Formula; System; Method; Remark; Marcus capture barrier (hole capture at charge 0) [eV]
2H-AlN; calcium on the aluminum site, spin magnetic moments of 2 and 1 μB in charge states +1 and 0, respectively; HSE06; "the carrier changes its orbital on the way; such barriers missed their lab check, and real ones can be far lower"; 0.02